monoclinic zinc disulfate (ZnS2O7) (space group C2) | DD-r²SCANH with spin-orbit coupling | calculated band gap 9.35 eV